DFT results

We ran revPBE+D3(BJ) on a sheet of BiSb5Se3Te6 (uniaxially strained by -1.5% along a shortest lattice vector) and found that its average electron effective mass is 0.11 mₑ. When CdSbSnBr (Pmmn, No. 59) is calculated with DFT (PBEsol), the D(E) averaged from about 0.2 eV below to about 0.2 eV above EF is 0.273 states/eV per atom. We ran DFT-LDA on Pt2Pd2GeSi3 (Pm, No. 6) (remark: doubtful: it includes the strain energy of another functional's geometry) and found that its formation energy per atom is -0.64 eV/atom. When BeSnCTe (I212121, No. 24) is calculated with TPSS (remark: doubtful), the D(E) averaged from about 0.2 eV below to about 0.2 eV above EF is 0.142 states/eV per atom. When gamma-TiAl (P4/mmm) (-2.4% biaxial strain in the (100) plane) is calculated with DFT (PBEsol) (remark: without LO-TO splitting), the top zone-centre optical mode is 331 1/cm. We ran DFT (PBEsol) on Pt3PdSi4 (Pm, No. 6) (ε_biax = -1% in the (010) plane) and found that its d_max from Pd to its first coordination shell is 2.878 Å and its strain perpendicular to the (010) plane is 1.308 %. When Ba10P5ClBr4 (R-3m, No. 166) is calculated with PET-OMat-S (machine-learned potential), the single-crystal elastic constant C44 is 13.95 GPa, the ν (Hill average) is 0.257, the longitudinal wave velocity of the polycrystalline aggregate is 3.304 km s⁻¹, the transverse wave speed cT in a polycrystalline solid is 1.890 km s⁻¹ and the elastic Debye temperature θD is 185.9 K. We ran PET-OMat-S (machine-learned potential) on HfZrO4 (R-3m) (at 4 GPa) and found that its V/N is 10.8 Å^3/atom. We ran DFT (PBEsol) on TiSiC2 (P63mc) and found that its calculated band gap Eg is 0.98 eV. We ran r2SCAN meta-GGA on SrCu2Ga (R-3m, No. 166) and found that its calculated band gap Eg is 0.00 eV. We ran DFT (PBEsol) on WSiC2 (P3m1, No. 156) (ε_biax = +1.5% in the (0001) plane) (remark: without LO-TO splitting) and found that its top zone-centre optical mode is 753 1/cm. We ran PBEsol+D3 on MgZn3O4 (Pm, No. 6) ((010)-plane biaxial strain: +1.5%, cell clamped out of plane) and found that its average electron effective mass is 0.19 mₑ.